Relaxed structures from a DFT study of Mo on Si's site at the Si core of the basal 30° Shockley partial in SiC (P63mc)

They can include metastable forms and reference structures, such as a clean host or a free molecule. Learned potentials proposed many of the starting structures, and made any amorphous part.

The defect in the dipole's cell (C448MoSi447, charge -1, net moment 3 μB), relaxed in r2SCAN:
896
Lattice="19.1785 -20.1684 -0.681 18.2296 20.1684 0.7312 0 0 12.3107" pbc="T T T"
Si 11.869 0.266 0.045
Si 20.809 -2.2 0.125
Si 26.168 -2.144 0.142
C 15.393 -0.329 0.084
C 17.274 -17.955 0.199
Si 20.836 -17.333 0.199
C 20.89 -5.354 0.233
Si 19.101 -4.728 0.223
C 19.043 -2.833 0.153
C 24.389 -2.8 0.18
Si 15.488 -2.218 0.19
C 15.555 -15.431 0.293
C 20.889 -15.442 0.251
Si 19.114 -14.809 0.264
C 19.141 -12.913 0.292
C 24.502 -12.927 0.312
Si 15.585 -12.287 0.328
Si 20.925 -12.29 0.291
C 15.592 -10.402 0.326
C 20.931 -10.399 0.299
Si 17.369 -9.772 0.301
Si 22.713 -9.763 0.318
C 17.36 -7.879 0.28
C 22.702 -7.862 0.308
Si 15.581 -7.26 0.297
Si 20.916 -7.244 0.276
C 15.559 -5.375 0.269
C 26.266 -5.31 0.344
Si 13.78 -4.755 0.31
Si 24.463 -4.694 0.265
C 13.739 -2.862 0.274
Si 10.25 -2.318 0.337
C 13.807 -12.899 0.369
C 10.257 -10.39 0.429
C 26.287 -10.404 0.378
Si 12.037 -9.774 0.378
Si 28.07 -9.763 0.445
C 12.033 -7.892 0.356
Si 10.253 -7.286 0.418
Si 26.278 -7.211 0.382
C 10.249 -5.413 0.421
C 28.064 -7.852 0.471
Si 8.479 -4.785 0.496
C 8.487 -2.906 0.536
C 31.688 -5.356 0.6
Si 29.92 -4.672 0.564
Si 8.668 0.248 0.592
C 3.224 -2.845 0.669
Si 5 -2.222 0.652
Si 31.799 -2.178 0.735
C 30.081 -2.817 0.77
C 5.076 -0.327 0.75
Si 3.327 0.312 0.78
Si 35.426 0.321 0.847
C 31.908 -0.281 0.868
C 3.427 2.203 0.876
Si 7.051 2.788 0.938
Si 30.174 0.386 0.951
C 8.849 2.115 0.989
Si 33.742 2.846 0.972
C 7.091 4.685 0.995
Si 5.304 5.339 0.964
Si 7.112 7.862 1.037
C 30.222 2.279 1.06
Si 10.698 5.298 1.121
Si 32.019 5.378 1.078
C 10.69 7.212 1.121
Si 28.487 2.977 1.158
C 28.493 4.835 1.172
Si 26.712 5.42 1.244
C 26.709 7.299 1.234
Si 12.473 7.856 1.204
Si 28.489 7.904 1.176
C 12.465 9.754 1.214
Si 24.927 10.398 1.229
C 24.93 12.28 1.224
Si 12.476 12.927 1.248
C 24.997 2.253 1.318
C 12.498 4.684 1.257
C 23.182 4.753 1.322
Si 16.078 5.35 1.327
Si 21.405 5.371 1.342
C 16.053 7.246 1.283
C 21.384 7.264 1.31
Si 17.829 7.876 1.304
Si 23.155 7.896 1.285
C 17.82 9.764 1.293
C 23.15 9.776 1.267
Si 14.25 10.391 1.261
Si 19.598 10.399 1.293
C 14.257 12.288 1.283
C 19.606 12.292 1.301
Si 17.83 12.915 1.31
Si 23.16 12.908 1.271
C 17.859 14.804 1.342
C 23.176 14.791 1.302
Si 16.085 15.44 1.343
Si 21.412 15.431 1.339
Si 25.078 0.35 1.43
C 14.34 2.19 1.421
C 19.705 2.216 1.425
Si 12.524 2.787 1.353
Si 17.918 2.837 1.425
Si 23.225 2.863 1.371
C 17.865 4.726 1.357
C 16.144 17.335 1.409
Si 17.928 17.964 1.422
C 23.339 -0.295 1.521
Si 19.805 0.32 1.53
C 18.01 19.86 1.501
C 18.056 -0.321 1.571
Si 14.451 0.299 1.598
C 19.935 -17.958 1.725
Si 18.169 -17.329 1.746
C 16.388 -2.846 1.729
C 21.713 -2.822 1.69
Si 18.145 -2.21 1.681
Si 23.484 -2.18 1.681
C 12.662 -0.351 1.693
C 18.217 -15.438 1.798
Si 16.447 -14.804 1.831
Si 21.793 -14.815 1.799
C 21.819 -12.917 1.828
Si 18.252 -12.29 1.836
Si 23.606 -12.294 1.848
C 18.259 -10.401 1.838
Si 20.038 -9.768 1.834
C 14.693 -7.88 1.845
C 20.027 -7.872 1.817
Si 18.246 -7.252 1.812
C 18.221 -5.365 1.774
C 23.572 -5.337 1.807
Si 16.438 -4.739 1.789
Si 21.776 -4.717 1.767
C 27.225 -2.717 1.773
Si 12.826 -2.234 1.806
C 16.472 -12.911 1.859
Si 12.925 -12.274 1.919
C 12.928 -10.395 1.909
C 23.608 -10.398 1.863
Si 14.702 -9.771 1.867
Si 25.392 -9.76 1.907
C 25.383 -7.852 1.911
Si 12.913 -7.266 1.883
Si 23.594 -7.23 1.851
C 12.893 -5.379 1.866
Si 11.113 -4.758 1.943
Si 27.196 -4.65 1.877
Si 9.365 -9.775 1.977
C 9.363 -7.898 1.963
Si 7.59 -7.277 2.023
Si 28.965 -7.217 2.029
C 7.599 -5.401 2.046
C 28.976 -5.319 2.048
C 11.066 -2.832 1.95
Si 5.84 -4.75 2.107
Si 7.666 -2.259 2.118
Si 32.593 -4.712 2.165
C 5.878 -2.856 2.165
Si 2.352 -2.209 2.219
Si 29.096 -2.139 2.173
C 7.828 -0.367 2.196
C 32.687 -2.82 2.264
Si 34.458 -2.199 2.288
C 2.425 -0.313 2.297
Si 0.671 0.319 2.322
Si 6.027 0.287 2.278
C 34.539 -0.301 2.382
Si 32.778 0.336 2.422
Si 27.638 0.552 2.363
C 6.127 2.175 2.445
Si 4.345 2.82 2.431
C 29.285 -0.271 2.483
C 32.856 2.229 2.514
C 4.395 4.713 2.488
Si 9.781 2.728 2.619
Si 31.104 2.879 2.589
C 9.792 4.646 2.624
C 31.133 4.766 2.63
Si 8.001 5.31 2.558
C 8.008 7.221 2.581
Si 9.793 7.852 2.65
C 27.621 2.374 2.719
Si 29.374 5.422 2.703
C 29.378 7.3 2.709
C 9.787 9.756 2.675
Si 11.57 10.396 2.743
Si 25.854 2.917 2.828
C 25.828 4.793 2.801
Si 13.396 5.331 2.798
Si 24.056 5.396 2.845
C 13.376 7.231 2.759
C 18.722 7.255 2.85
C 24.044 7.282 2.822
Si 15.155 7.867 2.81
Si 20.495 7.884 2.846
Si 25.819 7.903 2.779
C 15.145 9.759 2.807
C 20.487 9.77 2.83
C 25.816 9.778 2.761
Si 16.927 10.395 2.829
Si 22.263 10.402 2.811
C 11.57 12.301 2.771
C 16.936 12.29 2.844
C 22.27 12.29 2.813
Si 15.155 12.917 2.832
Si 20.497 12.914 2.841
C 11.607 2.136 2.895
C 22.354 2.231 2.929
Si 15.239 2.825 2.948
C 15.191 4.714 2.866
C 20.527 4.736 2.893
Si 18.746 5.361 2.889
C 15.188 14.806 2.867
C 20.521 14.801 2.873
Si 18.753 15.436 2.891
C 26.051 -0.248 2.986
Si 22.445 0.335 3.04
C 17.036 2.207 2.973
Si 20.577 2.847 2.95
C 18.803 17.33 2.952
C 15.401 -0.334 3.128
C 20.695 -0.31 3.087
Si 17.147 0.311 3.084
C 19.04 -2.834 3.234
C 24.445 -2.787 3.242
Si 20.805 -2.199 3.206
Si 26.244 -2.119 3.248
C 17.277 -17.954 3.28
Si 20.838 -17.333 3.275
C 20.89 -15.442 3.329
Si 19.114 -14.809 3.341
C 15.56 -5.376 3.343
C 20.888 -5.355 3.312
Si 19.099 -4.729 3.302
Si 24.477 -4.689 3.338
C 13.739 -2.867 3.33
Si 15.488 -2.222 3.255
Si 11.791 0.255 3.294
C 15.557 -15.43 3.373
C 13.809 -12.897 3.449
C 19.141 -12.913 3.37
C 24.5 -12.925 3.389
Si 15.587 -12.286 3.405
Si 20.925 -12.29 3.368
C 15.593 -10.402 3.401
C 20.93 -10.4 3.376
Si 17.369 -9.772 3.378
Si 22.712 -9.764 3.395
C 12.033 -7.892 3.434
C 17.36 -7.879 3.356
C 22.7 -7.865 3.385
Si 15.581 -7.261 3.374
Si 20.915 -7.245 3.354
C 26.281 -5.298 3.414
Si 13.781 -4.758 3.382
C 10.257 -10.388 3.508
C 26.287 -10.406 3.455
Si 12.037 -9.774 3.454
Si 28.07 -9.766 3.523
C 28.065 -7.857 3.547
Si 10.253 -7.287 3.486
Si 26.283 -7.209 3.456
C 10.248 -5.416 3.492
Si 8.477 -4.791 3.585
Si 29.893 -4.69 3.625
C 8.475 -2.917 3.647
Si 10.229 -2.316 3.597
C 31.676 -5.345 3.676
C 3.226 -2.844 3.741
C 29.946 -2.796 3.727
Si 5.002 -2.221 3.721
Si 31.763 -2.185 3.79
C 5.086 -0.327 3.794
Si 3.332 0.312 3.837
Si 8.594 0.263 3.841
Si 35.432 0.323 3.928
C 31.87 -0.287 3.95
Si 30.11 0.361 4.028
C 3.431 2.202 3.95
Si 7.037 2.803 4.023
Si 5.3 5.343 4.042
C 8.813 2.139 4.085
C 30.212 2.251 4.128
Si 33.745 2.849 4.053
C 7.083 4.695 4.074
Si 7.111 7.861 4.114
C 10.218 -0.506 4.159
Si 28.478 2.928 4.242
Si 10.7 5.298 4.195
Si 32.023 5.381 4.159
C 10.691 7.212 4.197
C 12.503 4.689 4.328
C 28.488 4.806 4.253
Si 26.714 5.414 4.322
C 26.71 7.296 4.312
Si 12.473 7.855 4.281
Si 28.488 7.906 4.255
C 12.465 9.754 4.292
C 23.151 9.776 4.344
Si 14.249 10.392 4.339
Si 24.928 10.399 4.306
C 24.931 12.281 4.301
Si 12.472 12.929 4.324
Si 23.16 12.908 4.347
C 24.997 2.26 4.391
Si 12.537 2.797 4.424
Si 23.225 2.864 4.445
C 17.864 4.725 4.435
C 23.182 4.754 4.399
Si 16.076 5.349 4.405
Si 21.406 5.372 4.419
C 16.052 7.245 4.361
C 21.384 7.265 4.387
Si 17.828 7.876 4.382
Si 23.155 7.896 4.362
C 17.819 9.765 4.371
Si 19.598 10.398 4.371
C 14.254 12.292 4.36
C 19.607 12.291 4.379
Si 17.83 12.915 4.388
C 17.86 14.803 4.422
C 23.177 14.792 4.375
Si 16.088 15.44 4.422
Si 21.413 15.431 4.415
Si 25.113 0.365 4.494
C 14.357 2.192 4.492
C 19.701 2.216 4.504
Si 17.915 2.835 4.503
C 16.157 17.334 4.496
Si 17.935 17.964 4.506
C 23.358 -0.29 4.579
Si 19.793 0.32 4.608
C 18.013 19.86 4.583
Si 23.503 -2.176 4.745
C 12.846 -0.366 4.749
C 18.036 -0.319 4.65
Si 14.536 0.298 4.66
C 19.939 -17.959 4.803
Si 18.171 -17.329 4.825
Si 21.779 -4.717 4.84
C 16.375 -2.842 4.807
C 21.726 -2.821 4.757
Si 18.134 -2.209 4.758
C 18.219 -15.438 4.877
Si 16.449 -14.804 4.91
Si 21.79 -14.812 4.877
C 16.472 -12.91 4.937
C 21.817 -12.915 4.906
Si 18.252 -12.29 4.914
Si 23.606 -12.295 4.926
C 18.258 -10.401 4.916
C 23.608 -10.399 4.941
Si 14.707 -9.776 4.945
Si 20.037 -9.769 4.912
C 14.704 -7.893 4.923
C 20.025 -7.874 4.895
Si 18.243 -7.253 4.889
Si 23.594 -7.231 4.925
C 12.926 -5.418 4.943
C 18.216 -5.365 4.852
C 23.576 -5.338 4.876
Si 16.432 -4.737 4.867
C 27.195 -2.731 4.873
Si 12.872 -2.261 4.88
Si 12.925 -12.273 4.997
C 12.928 -10.394 4.987
Si 25.392 -9.761 4.983
C 9.365 -7.89 5.042
C 25.384 -7.851 4.983
Si 12.929 -7.286 4.961
Si 11.153 -4.838 5.018
Si 27.186 -4.657 4.964
C 11.166 -3.008 5.02
Si 9.366 -9.771 5.055
Si 7.589 -7.278 5.102
Si 28.962 -7.224 5.106
C 7.591 -5.405 5.126
C 28.97 -5.324 5.122
Si 5.83 -4.756 5.185
Si 32.584 -4.719 5.241
C 5.846 -2.87 5.245
Si 7.603 -2.251 5.2
Si 29.026 -2.145 5.23
C 32.648 -2.826 5.32
Si 2.362 -2.209 5.298
C 7.616 -0.357 5.296
Si 34.442 -2.201 5.355
C 2.445 -0.313 5.374
Si 0.681 0.318 5.4
Si 5.931 0.303 5.37
C 29.166 -0.259 5.534
C 34.535 -0.305 5.452
Si 32.777 0.33 5.488
C 6.103 2.188 5.526
Si 4.335 2.832 5.511
C 32.854 2.223 5.587
C 4.389 4.72 5.566
Si 8.003 5.31 5.635
Si 9.8 2.741 5.686
Si 31.099 2.865 5.657
C 9.797 4.653 5.701
C 31.131 4.756 5.702
C 8.008 7.22 5.659
Si 9.793 7.85 5.727
C 27.591 2.371 5.79
Si 29.374 5.42 5.773
C 13.374 7.229 5.837
C 29.379 7.298 5.783
C 9.787 9.753 5.752
C 25.817 9.779 5.838
Si 11.569 10.395 5.821
C 11.569 12.301 5.848
C 10.245 -0.515 5.899
Si 25.838 2.925 5.903
C 15.189 4.713 5.947
C 25.822 4.797 5.88
Si 13.393 5.327 5.879
Si 24.053 5.398 5.923
C 18.722 7.255 5.927
C 24.043 7.284 5.899
Si 15.154 7.866 5.888
Si 20.495 7.884 5.924
Si 25.819 7.903 5.856
C 15.144 9.759 5.884
C 20.488 9.77 5.908
Si 16.926 10.395 5.907
Si 22.264 10.402 5.888
C 16.934 12.29 5.921
C 22.271 12.291 5.89
Si 15.153 12.918 5.91
Si 20.498 12.915 5.918
C 15.183 14.808 5.943
C 25.944 -0.286 6.041
C 11.638 2.155 5.954
C 22.357 2.23 6.004
Si 15.235 2.824 6.029
Si 20.578 2.846 6.027
C 20.528 4.736 5.97
Si 18.747 5.36 5.966
C 20.523 14.802 5.95
Si 18.755 15.437 5.97
C 18.812 17.331 6.032
Si 22.452 0.334 6.105
C 17.034 2.207 6.055
C 15.392 -0.329 6.24
C 20.699 -0.311 6.157
Si 11.869 0.266 6.201
Si 17.143 0.312 6.183
Si 27.59 0.549 6.152
C 19.039 -2.834 6.304
C 24.418 -2.803 6.32
Si 15.487 -2.218 6.345
Si 20.804 -2.201 6.274
Si 26.202 -2.145 6.331
C 17.275 -17.956 6.355
Si 20.837 -17.332 6.355
C 15.555 -15.433 6.449
C 20.889 -15.442 6.407
Si 19.115 -14.809 6.42
C 19.141 -12.913 6.448
Si 20.925 -12.29 6.446
C 17.359 -7.879 6.436
Si 20.915 -7.246 6.43
C 15.559 -5.375 6.424
C 20.888 -5.356 6.384
Si 19.099 -4.729 6.376
Si 24.466 -4.699 6.416
C 13.739 -2.862 6.429
C 13.807 -12.9 6.525
C 24.501 -12.929 6.467
Si 15.586 -12.287 6.484
C 15.592 -10.402 6.481
C 20.93 -10.4 6.454
C 26.286 -10.409 6.531
Si 12.036 -9.774 6.533
Si 17.368 -9.772 6.456
Si 22.712 -9.765 6.472
C 12.033 -7.892 6.512
C 22.7 -7.866 6.46
Si 15.581 -7.261 6.452
Si 26.279 -7.216 6.533
C 26.271 -5.307 6.491
Si 13.78 -4.755 6.465
Si 10.25 -2.318 6.492
C 10.257 -10.39 6.585
Si 28.068 -9.77 6.599
C 28.061 -7.865 6.622
Si 10.253 -7.286 6.574
C 10.249 -5.413 6.577
Si 8.479 -4.785 6.652
Si 29.889 -4.696 6.694
C 8.487 -2.906 6.691
C 29.933 -2.801 6.748
Si 8.668 0.248 6.747
C 31.673 -5.35 6.754
C 3.226 -2.845 6.826
Si 5.001 -2.222 6.808
Si 31.751 -2.196 6.86
C 5.077 -0.327 6.906
Si 3.328 0.312 6.936
C 31.882 -0.298 7.008
Si 35.425 0.321 7.003
C 3.428 2.203 7.032
Si 30.141 0.339 7.091
C 8.849 2.115 7.144
Si 7.051 2.788 7.093
Si 33.742 2.844 7.129
Si 5.303 5.338 7.119
C 30.205 2.243 7.196
C 7.091 4.684 7.15
Si 32.02 5.376 7.234
Si 7.111 7.859 7.191
Si 28.48 2.964 7.311
C 28.491 4.825 7.327
Si 10.698 5.298 7.276
C 10.69 7.211 7.277
Si 28.489 7.903 7.332
C 12.498 4.684 7.412
Si 26.712 5.417 7.4
C 16.053 7.246 7.438
C 26.709 7.297 7.39
Si 12.473 7.855 7.359
Si 23.155 7.895 7.441
C 12.465 9.753 7.369
C 17.819 9.765 7.448
C 23.15 9.776 7.422
Si 14.249 10.392 7.416
Si 19.598 10.399 7.448
Si 24.927 10.398 7.385
C 14.254 12.291 7.438
C 24.93 12.28 7.38
Si 12.47 12.927 7.404
Si 23.16 12.908 7.426
C 24.995 2.251 7.471
Si 12.524 2.787 7.508
Si 23.223 2.862 7.525
C 17.865 4.726 7.512
C 23.182 4.752 7.477
Si 16.078 5.35 7.482
Si 21.405 5.371 7.497
C 21.384 7.264 7.465
Si 17.829 7.876 7.459
C 19.606 12.292 7.456
Si 17.829 12.915 7.465
C 17.858 14.804 7.497
C 23.177 14.791 7.458
Si 16.085 15.44 7.499
Si 21.413 15.431 7.495
Si 25.066 0.348 7.586
C 14.34 2.19 7.576
C 19.704 2.216 7.58
Si 17.918 2.837 7.58
C 16.145 17.334 7.563
Si 17.929 17.964 7.578
C 18.055 -0.321 7.725
C 23.329 -0.299 7.668
Si 19.804 0.32 7.684
C 18.009 19.86 7.657
C 21.701 -2.826 7.829
Si 18.144 -2.21 7.834
Si 23.468 -2.187 7.816
C 12.662 -0.351 7.848
Si 14.451 0.299 7.753
C 19.935 -17.959 7.88
Si 18.169 -17.329 7.902
C 18.221 -5.365 7.929
Si 16.438 -4.739 7.944
Si 21.772 -4.72 7.915
C 16.388 -2.846 7.883
C 27.183 -2.734 7.939
C 18.218 -15.438 7.954
Si 16.448 -14.805 7.986
Si 21.793 -14.816 7.954
C 16.472 -12.911 8.014
C 21.818 -12.918 7.983
Si 18.252 -12.29 7.991
Si 23.605 -12.295 8.003
C 18.259 -10.402 7.994
C 23.606 -10.401 8.018
Si 14.702 -9.771 8.023
Si 20.038 -9.768 7.99
C 14.693 -7.88 8.001
C 20.027 -7.873 7.972
Si 12.913 -7.266 8.038
Si 18.246 -7.253 7.967
Si 23.592 -7.235 8.002
C 12.893 -5.379 8.021
C 23.567 -5.343 7.953
Si 27.18 -4.666 8.039
Si 12.827 -2.234 7.961
Si 12.925 -12.275 8.074
C 12.927 -10.396 8.064
Si 9.365 -9.775 8.132
Si 25.39 -9.766 8.059
C 9.363 -7.899 8.118
C 25.379 -7.862 8.057
Si 11.113 -4.758 8.099
C 11.066 -2.832 8.106
Si 7.59 -7.277 8.178
Si 28.959 -7.23 8.179
C 7.599 -5.401 8.201
C 28.963 -5.34 8.187
Si 5.84 -4.75 8.262
Si 32.584 -4.72 8.32
C 5.879 -2.856 8.321
Si 7.666 -2.259 8.273
Si 29.039 -2.173 8.298
C 32.651 -2.826 8.389
Si 2.352 -2.209 8.375
Si 34.438 -2.202 8.428
C 7.829 -0.367 8.351
Si 6.027 0.287 8.434
C 2.424 -0.313 8.452
C 34.528 -0.305 8.53
Si 0.67 0.319 8.477
Si 27.63 0.532 8.516
C 29.27 -0.301 8.636
Si 32.763 0.324 8.573
C 6.127 2.175 8.601
Si 4.345 2.82 8.587
C 4.396 4.712 8.643
C 32.849 2.219 8.662
Si 31.094 2.861 8.736
Si 8.001 5.31 8.713
C 8.008 7.22 8.737
Si 9.781 2.728 8.774
C 9.792 4.646 8.78
C 31.129 4.754 8.777
Si 9.792 7.851 8.805
C 9.786 9.754 8.831
C 27.617 2.359 8.873
Si 29.372 5.416 8.857
C 13.376 7.231 8.914
C 29.378 7.296 8.863
Si 25.819 7.901 8.935
C 25.816 9.777 8.916
Si 11.569 10.394 8.898
C 11.568 12.297 8.925
Si 25.852 2.912 8.983
C 15.191 4.714 9.021
C 20.527 4.735 9.048
C 25.828 4.789 8.956
Si 13.396 5.33 8.954
Si 18.746 5.36 9.044
Si 24.056 5.394 9.001
C 18.722 7.255 9.005
C 24.044 7.281 8.977
Si 15.155 7.867 8.965
Si 20.494 7.884 9.001
C 15.145 9.758 8.961
C 20.487 9.77 8.986
Si 16.926 10.394 8.984
Si 22.263 10.401 8.966
C 16.935 12.29 8.999
C 22.27 12.29 8.968
Si 15.154 12.916 8.988
Si 20.497 12.914 8.996
C 15.184 14.806 9.02
C 20.521 14.801 9.028
Si 18.752 15.436 9.046
C 26.031 -0.259 9.13
C 11.607 2.136 9.05
C 17.037 2.206 9.128
C 22.355 2.229 9.083
Si 15.239 2.824 9.104
Si 20.577 2.846 9.105
C 18.803 17.33 9.107
C 20.693 -0.312 9.241
Si 17.148 0.31 9.24
Si 22.443 0.332 9.194
C 15.402 -0.334 9.284
C 17.274 -17.956 9.432
Si 20.838 -17.333 9.431
C 19.039 -2.834 9.387
C 24.381 -2.795 9.367
Si 15.489 -2.222 9.41
Si 20.804 -2.201 9.356
Si 26.168 -2.149 9.388
Si 11.792 0.255 9.449
C 15.555 -15.432 9.525
C 20.889 -15.442 9.484
Si 19.114 -14.809 9.496
C 19.141 -12.913 9.525
C 24.499 -12.925 9.545
Si 20.925 -12.29 9.523
C 20.93 -10.399 9.532
Si 17.369 -9.772 9.533
C 17.36 -7.879 9.512
C 22.701 -7.865 9.54
Si 15.582 -7.261 9.529
Si 20.916 -7.245 9.509
C 15.56 -5.376 9.498
C 20.889 -5.355 9.466
Si 13.781 -4.758 9.538
Si 19.1 -4.729 9.456
Si 24.463 -4.694 9.485
C 13.74 -2.866 9.486
C 13.808 -12.9 9.601
Si 15.586 -12.288 9.56
C 15.592 -10.402 9.556
C 26.287 -10.405 9.611
Si 12.037 -9.774 9.609
Si 22.712 -9.765 9.551
C 12.033 -7.892 9.589
Si 10.253 -7.287 9.642
Si 26.276 -7.224 9.603
C 10.248 -5.416 9.647
C 26.259 -5.335 9.55
C 10.257 -10.389 9.663
Si 28.071 -9.765 9.681
C 28.064 -7.856 9.705
Si 8.477 -4.791 9.741
Si 29.898 -4.718 9.748
C 29.983 -2.874 9.729
C 31.682 -5.365 9.831
C 8.475 -2.917 9.802
Si 10.229 -2.316 9.753
C 3.225 -2.844 9.896
Si 5.002 -2.221 9.877
Si 31.737 -2.197 9.942
C 5.086 -0.327 9.949
Si 3.331 0.312 9.993
Si 8.595 0.263 9.997
C 31.867 -0.298 10.102
Si 35.425 0.32 10.08
C 3.43 2.202 10.106
Si 30.106 0.339 10.201
C 8.813 2.139 10.241
Si 7.037 2.803 10.179
Si 33.741 2.845 10.204
C 7.083 4.695 10.23
Si 5.3 5.343 10.198
C 10.218 -0.506 10.315
C 30.212 2.247 10.274
Si 32.02 5.376 10.309
Si 7.111 7.861 10.27
Si 28.478 2.919 10.397
C 28.487 4.801 10.407
Si 10.7 5.298 10.351
C 10.691 7.212 10.353
Si 12.473 7.855 10.437
Si 28.488 7.905 10.409
C 12.465 9.753 10.448
C 24.998 2.261 10.547
C 12.503 4.689 10.484
Si 26.714 5.412 10.477
C 16.052 7.245 10.516
C 21.384 7.264 10.542
C 26.71 7.294 10.467
Si 17.828 7.876 10.537
Si 23.155 7.895 10.517
C 17.819 9.764 10.526
C 23.151 9.776 10.499
Si 14.25 10.389 10.494
Si 19.598 10.398 10.526
Si 24.927 10.399 10.461
C 14.258 12.286 10.516
C 19.606 12.291 10.534
C 24.93 12.281 10.456
Si 12.476 12.921 10.481
Si 17.829 12.915 10.543
Si 23.16 12.908 10.502
C 23.177 14.792 10.53
Si 25.112 0.365 10.645
C 14.357 2.192 10.648
Si 12.538 2.797 10.579
Si 23.226 2.863 10.601
C 17.864 4.725 10.591
C 23.182 4.753 10.555
Si 16.076 5.348 10.56
Si 21.406 5.372 10.574
C 17.858 14.804 10.575
Si 16.084 15.439 10.576
Si 21.412 15.431 10.57
C 16.143 17.333 10.639
C 23.357 -0.291 10.734
C 19.702 2.215 10.66
Si 17.916 2.835 10.658
Si 17.927 17.963 10.656
C 18.009 19.859 10.736
C 18.038 -0.32 10.806
Si 14.536 0.298 10.815
Si 19.795 0.319 10.764
C 21.715 -2.821 10.914
C 26.95 -2.818 10.939
Si 18.138 -2.209 10.914
Si 23.487 -2.179 10.895
C 12.847 -0.366 10.904
C 19.937 -17.96 10.957
Si 18.169 -17.33 10.979
C 18.218 -15.439 11.031
Si 21.79 -14.811 11.033
Si 18.244 -7.252 11.045
C 18.218 -5.364 11.008
C 23.574 -5.336 11.034
Si 16.434 -4.737 11.023
Si 21.778 -4.716 10.996
C 16.378 -2.842 10.963
Si 12.872 -2.261 11.035
Si 16.447 -14.805 11.063
C 16.471 -12.91 11.091
C 21.817 -12.914 11.061
Si 18.251 -12.29 11.069
Si 23.605 -12.294 11.082
C 12.928 -10.395 11.141
C 18.258 -10.401 11.072
C 23.608 -10.399 11.097
Si 14.707 -9.777 11.1
Si 20.037 -9.768 11.068
Si 25.392 -9.76 11.14
C 14.704 -7.893 11.078
C 20.026 -7.872 11.051
C 25.383 -7.853 11.141
Si 12.93 -7.286 11.116
Si 23.595 -7.23 11.081
C 12.927 -5.418 11.098
Si 27.133 -4.668 11.097
Si 12.925 -12.274 11.15
Si 9.366 -9.771 11.21
C 9.365 -7.891 11.197
Si 11.153 -4.838 11.173
C 11.167 -3.008 11.175
Si 7.589 -7.279 11.257
Si 28.962 -7.206 11.266
C 7.591 -5.405 11.281
C 28.965 -5.286 11.279
Si 5.83 -4.756 11.34
Si 32.586 -4.721 11.396
C 5.846 -2.87 11.4
Si 7.603 -2.251 11.355
Mo 28.934 -2.196 11.427
C 32.648 -2.828 11.473
Si 2.358 -2.209 11.452
Si 34.437 -2.202 11.505
C 7.616 -0.357 11.451
C 2.443 -0.313 11.528
Si 5.93 0.303 11.525
C 34.535 -0.305 11.606
Si 0.678 0.317 11.554
Si 32.777 0.329 11.642
C 6.103 2.189 11.681
C 32.853 2.224 11.739
Si 4.334 2.832 11.667
C 4.389 4.72 11.721
C 29.216 -0.147 11.758
Si 9.8 2.741 11.842
Si 31.099 2.868 11.809
Si 8.003 5.311 11.79
C 8.008 7.222 11.815
C 9.797 4.653 11.856
C 31.131 4.759 11.855
Si 29.373 5.42 11.925
C 29.378 7.299 11.937
Si 9.793 7.851 11.883
C 9.787 9.755 11.909
C 27.59 2.383 11.952
C 25.821 4.801 12.036
Si 13.393 5.327 12.034
C 13.374 7.229 11.993
Si 15.154 7.865 12.043
Si 25.819 7.903 12.011
C 15.145 9.756 12.04
C 25.817 9.779 11.993
Si 11.568 10.397 11.977
Si 22.264 10.402 12.043
C 11.568 12.303 12.005
C 22.271 12.291 12.045
C 10.245 -0.515 12.054
C 11.638 2.155 12.11
Si 25.839 2.929 12.06
C 15.189 4.713 12.102
C 20.528 4.735 12.125
Si 18.747 5.36 12.121
Si 24.052 5.4 12.078
C 18.722 7.255 12.082
C 24.042 7.285 12.055
Si 20.495 7.884 12.079
C 20.488 9.77 12.063
Si 16.926 10.394 12.062
C 16.935 12.289 12.077
Si 15.155 12.916 12.065
Si 20.498 12.915 12.073
C 15.186 14.805 12.098
C 20.522 14.802 12.105
Si 18.753 15.437 12.124
C 25.949 -0.279 12.192
C 17.034 2.206 12.21
C 22.359 2.229 12.161
Si 15.236 2.824 12.184
Si 20.58 2.846 12.183
C 18.805 17.331 12.183
C 20.703 -0.311 12.315
Si 17.144 0.312 12.338
Si 22.457 0.333 12.263
Si 27.599 0.56 12.327
